Calculated properties

r2SCAN predicts that lithium thioindate [I4/mcm] has a mean electron mass of 0.30 m_e. r2SCAN+D3(BJ) predicts that Sn3PtS4Se2Te2 [P1] has a mean electron mass of 0.43 m_e. mTASK gives CsKCaH4 [I4mm] a mean electron mass of 0.91 m_e. PBEsol gives Na2TeBr4I2 [I4/m] (remark: doubtful) a mean electron mass of 0.18 m_e. r2SCAN+D3(BJ) predicts that BaSrCa3O5 [Cm] has a mean electron mass of 0.56 m_e. HSE06 gives CsCu3SSe [P3m1] a mean electron mass of 0.47 m_e. BEEF-vdW predicts that LiTiPdIn [F-43m] has a mean electron mass of 1.44 m_e. WC gives KNaZn2P2 [P-3m1] a mean electron mass of 0.13 m_e. r2SCAN gives Bi2InTe2Se2Cl [Cm] (remark: doubtful: it relaxed to a cell whose proportions differ from the given one's by over 8%) a mean electron mass of 0.26 m_e. PBEsol gives LiSrCuCl6 [P312] (remark: doubtful: the gap is so narrow that the bands may be inverted) a mean electron mass of 2.29 m_e. PBEsol gives KLaSn2O6 [Imm2] a mean electron mass of 0.41 m_e. r2SCAN gives MgCuInS3 [Cm] a mean electron mass of 0.18 m_e. LDA predicts that YPdP [F-43m] has a mean electron mass of 0.40 m_e. HLE16 gives Sr2In2O5 [I-42m] a mean electron mass of 0.41 m_e. r2SCAN predicts that Li2SiSe3 [Imm2] has a mean electron mass of 0.40 m_e. LDA predicts that Na2In2SeTe3 [C2] has a mean electron mass of 0.17 m_e. WC gives thallium(III) phosphate [I-4] a mean electron mass of 1.18 m_e. PBEsol gives MgZnSnO4 [Imma] a mean electron mass of 0.25 m_e. r2SCAN predicts that Ga5AlP4As2 [P3m1] has a mean electron mass of 0.25 m_e. r2SCAN predicts that ordered Ge0.2Si0.8C [R3m] has a mean electron mass of 0.30 m_e. r2SCAN gives TeSeO6 [R32] (superlattice with a 2 + 2 repeat) a mean electron mass of 0.52 m_e. PBEsol gives TiRhBi [F-43m] a mean electron mass of 0.66 m_e. mBJ predicts that GeBiO2I [I4mm] (remark: doubtful) has a mean electron mass of 0.39 m_e. PBEsol predicts that BaMgS2O8 [R-3] has a mean electron mass of 0.49 m_e. PBEsol predicts that CuNb3O8 [C2/c] has a mean electron mass of 1.31 m_e. r2SCAN gives YHfNO2 [I2_12_12_1] a mean electron mass of 0.58 m_e. HSE06 predicts that Sn2GeSiO8 [Imm2] has a mean electron mass of 0.27 m_e. r2SCAN gives AlGa3C2O2 [Fmm2] a mean electron mass of 0.23 m_e. r2SCAN predicts that LuInSi2O7 [C2] has a mean electron mass of 0.46 m_e. HSE06+D3(BJ) gives BiSbAlS4Cl [Cm] a mean electron mass of 0.32 m_e. LDA gives TlTaF6 [Fm-3m] a mean electron mass of 2.54 m_e. rSCAN gives Ba2CaGeTe4 [P2/m] (remark: doubtful) a mean electron mass of 0.43 m_e.